## InGaZnO4 (amorphous), hydroxyl's H at interstitial H (charge -1; with two electrons trapped on metals)
LAK on r²SCAN geometries results
remark: such values missed their lab check, which had only other elements; a learned potential made the glass; some sites may ionize in a larger cell; some sites aren't minima in HSE06; most sites include a lasting rearrangement of the glass; most sites are probably less stable than at charge +1
size of the quadrupole coupling C_Q of ²H (mean over the 14 sites where its O is bonded to 1 In and 2 Zn): 0.257 MHz

## amorphous multicomponent oxide with In, Ga and Zn cations in a mole ratio of 2:1:1, H on metal at interstitial H (charge -1)
HSE06 on r²SCAN geometries results
remark: such values missed their lab check, which had only other elements; a learned potential made the glass; some sites include a lasting rearrangement of the glass; most sites probably have a lower form
size of the quadrupole coupling C_Q of ²H (mean over 27 sites): 0.061 MHz
size of the quadrupole coupling C_Q of ²H (lowest of 27 sites): 0.032 MHz
size of the quadrupole coupling C_Q of ²H (highest of 27 sites): 0.084 MHz
scatter (1σ) of the size of the quadrupole coupling C_Q of ²H (over 27 sites): 0.016 MHz
size of the quadrupole coupling C_Q of ²H (mean over the 3 sites where it's bonded to 1 In): 0.056 MHz
size of the quadrupole coupling C_Q of ²H (mean over the 5 sites where it's bonded to 2 In): 0.063 MHz

## amorphous Ga-Zn oxide (Ga:Zn = 5:1), H on metal at an O vacancy holding one H (charge -1; with two electrons trapped on metals)
LAK on r²SCAN geometries results
remark: such values missed their lab check, which had only other elements; a learned potential made the glass; most sites are probably less stable than at charge +1
size of the quadrupole coupling C_Q of ²H (mean over 6 sites): 0.097 MHz
size of the quadrupole coupling C_Q of ²H (lowest of 6 sites): 0.069 MHz
size of the quadrupole coupling C_Q of ²H (highest of 6 sites): 0.113 MHz
scatter (1σ) of the size of the quadrupole coupling C_Q of ²H (over 6 sites): 0.018 MHz

## amorphous multicomponent oxide with In, Ga and Zn cations in a mole ratio of 1:3:6, H on metal at an O vacancy holding one H (charge +1)
HSE06 on r²SCAN geometries results
remark: such values missed their lab check, which had only other elements; a learned potential made the glass; some sites include a lasting rearrangement of the glass
size of the quadrupole coupling C_Q of ²H (mean over 12 sites): 0.058 MHz
size of the quadrupole coupling C_Q of ²H (lowest of 12 sites): 0.027 MHz
size of the quadrupole coupling C_Q of ²H (highest of 12 sites): 0.089 MHz
scatter (1σ) of the size of the quadrupole coupling C_Q of ²H (over 12 sites): 0.019 MHz

## amorphous In-Ga-Zn oxide (In:Ga:Zn = 10:1:1), hydroxyl's H at interstitial H (charge -1; with two electrons trapped on metals)
DFT (r2SCAN) results
remark: such values missed their lab check, which had only other elements; a learned potential made the glass; most sites may ionize in a larger cell; some sites aren't minima in HSE06; most sites include a lasting rearrangement of the glass; most sites are probably less stable than at charge +1
size of the quadrupole coupling C_Q of ²H (mean over 17 sites): 0.247 MHz
size of the quadrupole coupling C_Q of ²H (lowest of 17 sites): 0.172 MHz
size of the quadrupole coupling C_Q of ²H (highest of 17 sites): 0.290 MHz
scatter (1σ) of the size of the quadrupole coupling C_Q of ²H (over 17 sites): 0.034 MHz
size of the quadrupole coupling C_Q of ²H (mean over the 4 sites where its O is bonded to 2 In): 0.215 MHz
size of the quadrupole coupling C_Q of ²H (mean over the 3 sites where its O is bonded to 2 In and 1 Zn): 0.253 MHz

## amorphous Ga-Zn oxide (Ga:Zn = 2:1), H on metal at an O vacancy holding two H (charge 0)
DFT (r2SCAN) results
remark: such values missed their lab check, which had only other elements; a learned potential made the glass
size of the quadrupole coupling C_Q of ²H (mean over 4 sites): 0.084 MHz
size of the quadrupole coupling C_Q of ²H (lowest of 4 sites): 0.071 MHz
size of the quadrupole coupling C_Q of ²H (highest of 4 sites): 0.096 MHz
scatter (1σ) of the size of the quadrupole coupling C_Q of ²H (over 4 sites): 0.012 MHz

## Ga-Zn-O in the amorphous phase (Ga:Zn at. ratio 1:1), H on metal at an O vacancy holding one H (charge +1)
LAK on r²SCAN geometries results
remark: such values missed their lab check, which had only other elements; a learned potential made the glass; some sites include a lasting rearrangement of the glass
size of the quadrupole coupling C_Q of ²H (mean over 6 sites): 0.070 MHz
size of the quadrupole coupling C_Q of ²H (lowest of 6 sites): 0.055 MHz
size of the quadrupole coupling C_Q of ²H (highest of 6 sites): 0.109 MHz
scatter (1σ) of the size of the quadrupole coupling C_Q of ²H (over 6 sites): 0.020 MHz

## amorphous multicomponent oxide with In, Ga and Zn cations in a mole ratio of 1:4:1, hydroxyl's H at interstitial H (charge -1; with two electrons trapped on metals)
DFT (r2SCAN) results
remark: such values missed their lab check, which had only other elements; a learned potential made the glass; some sites may ionize in a larger cell; some sites include a lasting rearrangement of the glass; most sites are probably less stable than at charge +1
size of the quadrupole coupling C_Q of ²H (mean over 8 sites): 0.232 MHz
size of the quadrupole coupling C_Q of ²H (lowest of 8 sites): 0.200 MHz
size of the quadrupole coupling C_Q of ²H (highest of 8 sites): 0.296 MHz
scatter (1σ) of the size of the quadrupole coupling C_Q of ²H (over 8 sites): 0.040 MHz

## amorphous multicomponent oxide with In, Ga and Zn cations in a mole ratio of 5:1:6, hydroxyl's H at interstitial H (charge +1)
DFT (r2SCAN) results
remark: such values missed their lab check, which had only other elements; a learned potential made the glass; some sites include a lasting rearrangement of the glass
size of the quadrupole coupling C_Q of ²H (mean over 16 sites): 0.248 MHz
size of the quadrupole coupling C_Q of ²H (lowest of 16 sites): 0.161 MHz
size of the quadrupole coupling C_Q of ²H (highest of 16 sites): 0.304 MHz
scatter (1σ) of the size of the quadrupole coupling C_Q of ²H (over 16 sites): 0.045 MHz
size of the quadrupole coupling C_Q of ²H (mean over the 8 sites where its O is bonded to 2 In and 1 Zn): 0.249 MHz
size of the quadrupole coupling C_Q of ²H (mean over the 5 sites where its O is bonded to 1 In and 2 Zn): 0.240 MHz

## In-Zn-O in the amorphous phase (In:Zn at. ratio 1:3), H on metal at an O vacancy holding two H (charge +2)
LAK on r²SCAN geometries results
remark: such values missed their lab check, which had only other elements; a learned potential made the glass
size of the quadrupole coupling C_Q of ²H (mean over 4 sites): 0.047 MHz
size of the quadrupole coupling C_Q of ²H (lowest of 4 sites): 0.038 MHz
size of the quadrupole coupling C_Q of ²H (highest of 4 sites): 0.053 MHz
scatter (1σ) of the size of the quadrupole coupling C_Q of ²H (over 4 sites): 0.007 MHz

## amorphous In-Ga-Zn oxide (In:Ga:Zn = 4:2:3), H on metal at an O vacancy holding one H (charge -1; with two electrons trapped on metals)
HSE06 on r²SCAN geometries results
remark: such values missed their lab check, which had only other elements; a learned potential made the glass; most sites may ionize in a larger cell; some sites include a lasting rearrangement of the glass; most sites are probably less stable than at charge +1
size of the quadrupole coupling C_Q of ²H (mean over 15 sites): 0.061 MHz
size of the quadrupole coupling C_Q of ²H (lowest of 15 sites): 0.027 MHz
size of the quadrupole coupling C_Q of ²H (highest of 15 sites): 0.091 MHz
scatter (1σ) of the size of the quadrupole coupling C_Q of ²H (over 15 sites): 0.017 MHz
size of the quadrupole coupling C_Q of ²H (mean over the 4 sites where it's bonded to 1 Ga and 1 Zn): 0.072 MHz
size of the quadrupole coupling C_Q of ²H (mean over the 3 sites where it's bonded to 2 In): 0.057 MHz

## amorphous multicomponent oxide with In, Ga and Zn cations in a mole ratio of 4:1:1, H on metal at interstitial H (charge -1)
HSE06 on r²SCAN geometries results
remark: such values missed their lab check, which had only other elements; a learned potential made the glass; some sites aren't minima in HSE06; some sites include a lasting rearrangement of the glass; most sites probably have a lower form
size of the quadrupole coupling C_Q of ²H (mean over the 4 sites where it's bonded to 1 In and 1 Zn): 0.062 MHz